Relaxed structures from a DFT study of Si on Hf's site next to Ti on Hf's site in HfO2 (Pca21)

They can include metastable forms, forms that only their symmetry keeps from distorting, and reference structures, such as a clean host or a free molecule. Many lattices were held, and may come from another functional. Learned potentials proposed many of the starting structures, and made any amorphous part.

A supercell with the defect (30 Hf, 64 O, 1 Si and 1 Ti atoms), relaxed in r2SCAN:
96
Lattice="10.4922 0 0 0 5.0301 10.1176 5.2461 -10.0602 0" pbc="T T T"
Hf 5.388 -8.875 0.006
Hf 10.662 -8.896 0.007
Hf 8.05 -6.216 0.001
Hf 10.659 -3.848 0.023
Hf 2.8 -1.153 0.014
Hf 8.02 -1.17 0.023
O 6.662 -5.212 1.239
O 4.032 -4.85 1.211
O 4.013 0.217 1.224
O 11.893 -5.213 1.266
O 9.277 -4.855 1.277
O 1.368 -0.211 1.269
O 9.238 0.215 1.308
O 6.631 -0.212 1.356
O 11.191 -7.845 1.746
O 3.348 -2.215 1.737
O 5.905 -7.857 1.774
O 8.563 -7.195 1.834
O 13.764 -7.19 1.84
O 5.955 -2.859 1.811
O 11.171 -2.856 1.835
O 8.561 -2.225 1.753
Hf 5.04 -6.187 2.51
Hf 10.324 -6.224 2.53
Hf 7.684 -3.868 2.528
Hf 12.937 -3.847 2.505
Hf 2.362 1.182 2.518
Hf 10.225 -1.178 2.561
Hf 5.001 -1.116 2.597
Hf 7.577 1.189 2.638
O 3.423 -0.125 3.572
O 11.7 -5.252 3.812
O 6.445 -5.173 3.791
O 9.078 -4.92 3.815
O 3.829 -4.84 3.782
O 8.711 -0.063 3.844
O 11.42 -0.086 3.816
O 5.906 0.295 3.832
O 7.142 -7.865 4.34
O 14.969 -7.253 4.276
O 12.408 -2.863 4.308
O 9.83 -7.408 4.418
O 7.192 -2.715 4.351
O 4.559 -2.198 4.36
O 9.775 -2.233 4.374
O 7.088 2.182 4.474
Hf 8.075 -6.253 5.09
Hf 13.292 -6.184 5.067
Hf 10.685 -3.887 5.07
Hf 5.435 -3.845 5.075
Hf 2.773 -1.203 5.079
Hf 10.649 1.239 5.141
Si 5.523 1.4 5.11
Ti 8.15 -1.341 5.187
O 4.317 0.299 6.014
O 6.853 -0.322 6.246
O 6.699 -5.23 6.314
O 9.344 -4.875 6.336
O 14.549 -4.826 6.327
O 12.01 -0.127 6.346
O 9.373 0.138 6.338
O 11.947 -5.223 6.362
O 5.955 2.084 6.693
O 11.28 -2.826 6.828
O 8.626 2.829 6.833
O 5.991 -2.879 6.886
O 8.664 -2.229 6.856
O 3.401 -2.107 6.885
O 0.744 2.211 6.897
O 3.36 2.881 6.901
Hf 5.169 -1.098 7.448
Hf 7.752 1.11 7.511
Hf 10.378 -6.242 7.594
Hf 15.572 -6.186 7.619
Hf 7.721 -3.886 7.606
Hf 12.987 -3.815 7.605
Hf 10.392 -1.175 7.615
Hf 2.494 1.221 7.625
O 3.895 0.189 8.744
O 9.118 -4.863 8.832
O 6.498 -0.186 8.8
O 6.472 -5.215 8.852
O 11.725 -5.209 8.879
O 14.331 -4.839 8.869
O 11.738 -0.178 8.869
O 9.104 0.191 8.85
O 7.144 2.206 9.284
O 7.193 -2.885 9.415
O 12.417 -2.847 9.373
O 4.561 -2.153 9.383
O 9.799 -2.177 9.385
O 1.92 2.171 9.41
O 4.546 2.844 9.361
O 9.783 2.875 9.406
Hf 13.321 -1.179 10.097
Hf 5.45 1.189 10.106

A supercell with the defect (30 Hf, 64 O, 1 Si and 1 Ti atoms), relaxed in HSE06:
96
Lattice="10.4922 0 0 0 5.0301 10.1176 5.2461 -10.0602 0" pbc="T T T"
Hf 5.387 -8.871 0.012
Hf 10.658 -8.894 0.01
Hf 8.051 -6.222 0.008
Hf 10.657 -3.844 0.035
Hf 2.799 -1.152 0.022
Hf 8.017 -1.176 0.026
O 6.676 -5.199 1.238
O 4.045 -4.86 1.211
O 4.019 0.208 1.222
O 11.905 -5.202 1.27
O 9.29 -4.869 1.278
O 1.377 -0.197 1.265
O 9.245 0.202 1.303
O 6.631 -0.205 1.351
O 11.194 -7.836 1.735
O 3.353 -2.224 1.727
O 8.565 -2.242 1.736
O 5.913 -7.842 1.758
O 8.569 -7.206 1.826
O 13.77 -7.201 1.829
O 5.962 -2.849 1.801
O 11.174 -2.847 1.83
Hf 5.034 -6.191 2.516
Hf 10.322 -6.229 2.538
Hf 7.679 -3.866 2.534
Hf 12.934 -3.841 2.512
Hf 2.351 1.183 2.526
Hf 10.212 -1.18 2.569
Hf 4.992 -1.116 2.597
Hf 7.566 1.186 2.638
O 3.395 -0.148 3.565
O 6.427 -5.158 3.788
O 11.687 -5.24 3.818
O 3.811 -4.855 3.783
O 9.067 -4.931 3.816
O 8.65 -0.117 3.817
O 11.372 -0.036 3.794
O 5.887 0.307 3.821
O 7.144 -7.845 4.334
O 14.963 -7.265 4.268
O 12.403 -2.847 4.302
O 4.561 -2.209 4.348
O 9.829 -7.411 4.416
O 7.194 -2.716 4.353
O 9.773 -2.241 4.368
O 7.083 2.185 4.457
Hf 8.085 -6.252 5.104
Hf 13.29 -6.192 5.073
Hf 10.69 -3.88 5.08
Hf 5.439 -3.844 5.085
Hf 2.795 -1.215 5.096
Si 5.522 1.398 5.105
Ti 8.149 -1.353 5.184
Hf 10.67 1.265 5.163
O 4.349 0.283 6.004
O 6.717 -5.217 6.315
O 9.365 -4.889 6.338
O 14.563 -4.837 6.328
O 6.876 -0.328 6.251
O 12.038 -0.108 6.34
O 9.392 0.13 6.324
O 11.963 -5.214 6.366
O 5.966 2.086 6.679
O 11.299 -2.811 6.817
O 8.68 -2.243 6.843
O 8.64 2.814 6.818
O 6.002 -2.872 6.878
O 3.422 -2.121 6.878
O 0.761 2.23 6.902
O 3.372 2.87 6.898
Hf 5.181 -1.098 7.452
Hf 7.756 1.107 7.511
Hf 10.382 -6.251 7.601
Hf 15.569 -6.184 7.631
Hf 7.724 -3.879 7.614
Hf 12.989 -3.813 7.613
Hf 10.391 -1.178 7.617
Hf 2.492 1.231 7.649
O 3.886 0.178 8.742
O 9.109 -4.875 8.832
O 6.491 -0.174 8.801
O 9.093 0.179 8.847
O 6.462 -5.205 8.852
O 11.716 -5.199 8.88
O 14.321 -4.85 8.87
O 11.725 -0.167 8.87
O 7.135 2.217 9.268
O 7.187 -2.875 9.403
O 12.41 -2.837 9.361
O 4.554 -2.162 9.377
O 9.792 -2.186 9.371
O 1.911 2.179 9.412
O 4.538 2.832 9.351
O 9.775 2.865 9.395
Hf 13.323 -1.185 10.104
Hf 5.453 1.194 10.112

A supercell with the defect (30 Hf, 64 O, 1 Si and 1 Ti atoms), relaxed in PBEsol:
96
Lattice="10.4922 0 0 0 5.0301 10.1176 5.2461 -10.0602 0" pbc="T T T"
Hf 5.388 -8.876 0.004
Hf 10.663 -8.898 0.005
Hf 10.66 -3.85 0.021
Hf 2.8 -1.153 0.011
Hf 8.023 -1.17 0.02
O 6.658 -5.217 1.241
O 4.029 -4.847 1.216
O 4.009 0.218 1.227
O 11.889 -5.217 1.27
O 9.274 -4.854 1.282
O 1.363 -0.215 1.274
O 9.235 0.218 1.314
O 6.63 -0.216 1.354
O 11.192 -7.849 1.745
O 3.343 -2.213 1.737
O 5.903 -7.862 1.776
O 8.564 -7.194 1.832
O 13.764 -7.188 1.839
O 5.955 -2.864 1.81
O 11.17 -2.86 1.835
O 8.562 -2.221 1.757
Hf 5.041 -6.185 2.507
Hf 10.325 -6.227 2.531
Hf 7.683 -3.871 2.523
Hf 12.937 -3.851 2.502
Hf 2.364 1.179 2.514
Hf 10.228 -1.177 2.559
Hf 5 -1.118 2.591
Hf 7.58 1.185 2.633
O 3.434 -0.118 3.578
O 11.707 -5.258 3.815
O 6.451 -5.176 3.795
O 9.084 -4.917 3.82
O 3.834 -4.836 3.787
O 11.436 -0.102 3.826
O 5.914 0.288 3.819
O 8.73 -0.053 3.853
O 7.14 -7.87 4.338
O 14.971 -7.247 4.276
O 12.406 -2.87 4.307
O 7.193 -2.716 4.349
O 9.835 -7.403 4.422
O 4.556 -2.195 4.36
O 9.773 -2.229 4.378
O 7.097 2.173 4.48
Hf 8.078 -6.257 5.087
Hf 13.295 -6.181 5.067
Hf 10.685 -3.891 5.066
Hf 5.435 -3.845 5.071
Hf 2.765 -1.204 5.074
Hf 10.645 1.235 5.135
Si 5.541 1.387 5.121
Ti 8.152 -1.343 5.183
O 4.302 0.298 6.026
O 6.833 -0.293 6.228
O 6.695 -5.233 6.319
O 9.337 -4.867 6.342
O 14.547 -4.822 6.331
O 9.366 0.143 6.345
O 11.942 -5.221 6.364
O 12 -0.134 6.352
O 5.955 2.092 6.712
O 11.273 -2.829 6.827
O 8.625 2.836 6.837
O 5.992 -2.875 6.881
O 8.654 -2.215 6.854
O 3.396 -2.105 6.886
O 0.743 2.206 6.892
O 3.358 2.885 6.901
Hf 5.165 -1.096 7.445
Hf 7.751 1.112 7.511
Hf 10.374 -6.236 7.594
Hf 15.573 -6.185 7.615
Hf 7.718 -3.886 7.603
Hf 12.983 -3.814 7.603
Hf 10.391 -1.171 7.613
Hf 2.494 1.217 7.619
O 9.118 -4.859 8.837
O 6.502 -0.191 8.799
O 3.897 0.191 8.753
O 6.473 -5.215 8.856
O 11.728 -5.211 8.882
O 14.332 -4.838 8.873
O 11.741 -0.18 8.874
O 9.107 0.193 8.857
O 7.147 2.2 9.29
O 7.191 -2.887 9.414
O 12.416 -2.849 9.373
O 4.561 -2.151 9.379
O 9.798 -2.176 9.382
O 1.92 2.168 9.405
O 4.546 2.848 9.364
O 9.786 2.878 9.406
Hf 8.052 -1.187 10.116
Hf 13.322 -1.179 10.095
Hf 5.451 1.187 10.101

A supercell with the defect (30 Hf, 64 O, 1 Si and 1 Ti atoms), relaxed in RPBE:
96
Lattice="10.4922 0 0 0 5.0301 10.1176 5.2461 -10.0602 0" pbc="T T T"
Hf 5.389 -8.877 -0.001
Hf 10.666 -8.902 0.001
Hf 10.665 -3.852 0.008
Hf 2.802 -1.158 0.003
Hf 8.027 -1.166 0.016
O 6.645 -5.232 1.235
O 4.018 -4.836 1.21
O 4.002 0.23 1.224
O 11.878 -5.23 1.259
O 9.264 -4.839 1.274
O 1.353 -0.232 1.267
O 9.223 0.235 1.313
O 6.626 -0.228 1.354
O 5.889 -7.881 1.798
O 11.186 -7.86 1.757
O 5.942 -2.88 1.832
O 11.161 -2.875 1.849
O 3.335 -2.203 1.752
O 8.551 -2.204 1.776
O 8.551 -7.178 1.851
O 13.753 -7.173 1.862
Hf 5.046 -6.184 2.504
Hf 10.327 -6.228 2.526
Hf 7.687 -3.873 2.517
Hf 12.939 -3.856 2.495
Hf 10.235 -1.176 2.548
Hf 2.374 1.175 2.505
Hf 5.01 -1.12 2.593
Hf 7.586 1.186 2.636
O 3.463 -0.09 3.587
O 11.719 -5.273 3.806
O 6.471 -5.192 3.791
O 9.096 -4.907 3.816
O 3.852 -4.819 3.78
O 11.471 -0.139 3.824
O 5.938 0.272 3.832
O 8.784 -0.002 3.871
O 14.983 -7.23 4.295
O 12.415 -2.886 4.322
O 7.143 -7.894 4.352
O 9.846 -7.413 4.434
O 7.194 -2.707 4.352
O 4.563 -2.179 4.383
O 9.775 -2.211 4.393
O 7.107 2.158 4.513
Hf 8.074 -6.265 5.075
Hf 13.295 -6.177 5.062
Hf 10.68 -3.892 5.056
Hf 5.435 -3.846 5.062
Hf 2.756 -1.194 5.057
Hf 10.625 1.207 5.106
Si 5.549 1.373 5.136
Ti 8.146 -1.325 5.181
O 4.267 0.322 6.033
O 6.798 -0.272 6.203
O 6.679 -5.246 6.309
O 9.314 -4.849 6.333
O 14.534 -4.807 6.323
O 11.971 -0.154 6.34
O 9.342 0.154 6.347
O 11.924 -5.23 6.354
O 5.937 2.083 6.737
O 11.247 -2.848 6.848
O 5.974 -2.885 6.897
O 8.622 -2.19 6.867
O 3.369 -2.082 6.904
O 0.717 2.179 6.897
O 3.336 2.904 6.918
O 8.601 2.861 6.866
Hf 5.156 -1.094 7.44
Hf 7.747 1.12 7.51
Hf 10.369 -6.228 7.586
Hf 15.578 -6.19 7.604
Hf 7.715 -3.891 7.595
Hf 12.983 -3.815 7.596
Hf 10.388 -1.168 7.608
Hf 2.498 1.203 7.589
O 3.911 0.209 8.746
O 6.486 -5.229 8.848
O 9.13 -4.844 8.83
O 6.516 -0.208 8.789
O 11.741 -5.226 8.874
O 14.346 -4.823 8.865
O 11.759 -0.196 8.86
O 9.121 0.21 8.852
O 7.165 2.181 9.319
O 7.204 -2.903 9.435
O 12.433 -2.867 9.393
O 9.81 -2.163 9.398
O 4.578 -2.134 9.395
O 1.938 2.152 9.409
O 4.565 2.865 9.382
O 9.803 2.895 9.427
Hf 8.052 -1.183 10.108
Hf 13.321 -1.177 10.089
Hf 5.449 1.183 10.095
